DFT results

crystal & space group & functional & result \\
\hline
BaCrRuP$_2$ & I$\bar{4}$m2, no. 119 & r2SCAN meta-GGA & average net Bader charge per Ba atom 1.33 e; average net Bader charge per Cr atom 0.90 e; average net Bader charge per Ru atom -0.21 e; average net Bader charge per P atom -1.01 e \\
V$_3$Pd$_{12}$Al & P4/mmm, no. 123 & r2SCAN meta-GGA & average net Bader charge per V atom 1.28 e; average net Bader charge per Pd atom -0.46 e; average net Bader charge per Al atom 1.68 e \\
Tl$_2$Pd$_3$(P$_2$O$_7$)$_2$ & Imma, no. 74 & r2SCAN meta-GGA & average net Bader charge per Tl atom 0.87 e; average net Bader charge per Pd atom 0.99 e; average net Bader charge per P atom 3.86 e; average net Bader charge per O atom -1.44 e \\
K$_2$Pa$_2$S$_5$ & Cmce, no. 64 & r²SCAN+rVV10 & average net Bader charge per K atom 0.81 e; average net Bader charge per Pa atom 2.16 e; average net Bader charge per S atom -1.19 e \\
BaPdSn & P2$_1$/c, no. 14 & r2SCAN meta-GGA & average net Bader charge per Ba atom 1.25 e; average net Bader charge per Pd atom -0.92 e; average net Bader charge per Sn atom -0.33 e \\
Cu$_2$PuI$_8$ & C2/m, no. 12 & r²SCAN+U+rVV10 & average net Bader charge per Cu atom 0.35 e; average net Bader charge per Pu atom 1.79 e; average net Bader charge per I atom -0.31 e \\
LaPd$_2$Zn$_4$ & P4$_2$/mnm, no. 136 & r2SCAN meta-GGA & average net Bader charge per La atom 1.54 e; average net Bader charge per Pd atom -0.97 e; average net Bader charge per Zn atom 0.10 e \\
Cs$_5$AgBr$_4$ & I4/mmm, no. 139 & r²SCAN+rVV10 & average net Bader charge per Cs atom 0.81 e; average net Bader charge per Ag atom -0.70 e; average net Bader charge per Br atom -0.84 e \\
Mg14NiVO16 & P4/mmm & r²SCAN+U & average net Bader charge per Mg atom 1.74 e; average net Bader charge per Ni atom 1.24 e; average net Bader charge per V atom 1.45 e; average net Bader charge per O atom -1.69 e \\
C15H8F5NO3 & P21 & r²SCAN+rVV10 & average net Bader charge per C atom 0.43 e; average net Bader charge per H atom 0.09 e; average net Bader charge per O atom -1.06 e; average net Bader charge per N atom -0.64 e; average net Bader charge per F atom -0.67 e \\
Sr2Ga2Al3 & C2/m & r2SCAN meta-GGA & average net Bader charge per Sr atom 1.34 e; average net Bader charge per Ga atom -1.44 e; average net Bader charge per Al atom 0.07 e \\
RbSbSe2 & P-1 & r²SCAN+rVV10 & average net Bader charge per Rb atom 0.80 e; average net Bader charge per Sb atom 0.91 e; average net Bader charge per Se atom -0.86 e \\
K2CeI6 & R-3 & r²SCAN+rVV10 & average net Bader charge per K atom 0.85 e; average net Bader charge per Ce atom 1.86 e; average net Bader charge per I atom -0.59 e \\
ScTa2Ir9 & P4/mmm & r2SCAN meta-GGA & average net Bader charge per Sc atom 1.65 e; average net Bader charge per Ta atom 1.79 e; average net Bader charge per Ir atom -0.58 e \\
YPd$_5$Au$_2$ & Pbam, no. 55 & r2SCAN meta-GGA & average net Bader charge per Y atom 1.77 e; average net Bader charge per Pd atom -0.19 e; average net Bader charge per Au atom -0.41 e \\
K$_2$TiF$_5$ & Pnma, no. 62 & r²SCAN+U & average net Bader charge per K atom 0.90 e; average net Bader charge per Ti atom 2.19 e; average net Bader charge per F atom -0.80 e \\